4H-silicon carbide, nearest-neighbor Si_C–Ti_Si pair, 4H polytype, charge +3, spin 1/2, on the quasi-cubic site of C and the quasi-cubic site of Si, about Cs symmetry, nucleus: C with 4 Si at 1.88 to 1.91 Å, 3.21 Å from the atom with the most spin, mean of 2 alike by HSE06 (remark: the ground state is unsure) => ¹³C hyperfine tensor eigenvalue with the smallest absolute value 27.9 MHz, ¹³C hyperfine tensor eigenvalue with the second-largest absolute value 28.3 MHz, A(¹³C) principal value (largest in magnitude) 44.2 MHz, core spin-polarisation contribution to the ¹³C Fermi contact term -5.16 MHz
C (Fd-3m), Be on C's site next to a vacancy of C, charge +1, spin 1/2, about Cs symmetry, nucleus: C with 3 C at 1.51 to 1.53 Å and 1 Be at 1.95 Å, 2.67 Å from the atom with the most spin, mean of 2 alike by HSE06 (remark: may not be the lowest state of this charge) => ¹³C hyperfine tensor eigenvalue with the smallest absolute value 18.8 MHz, ¹³C hyperfine tensor eigenvalue with the second-largest absolute value 19.3 MHz, A(¹³C) principal value (largest in magnitude) 37.5 MHz, core spin-polarisation contribution to the ¹³C Fermi contact term -6.17 MHz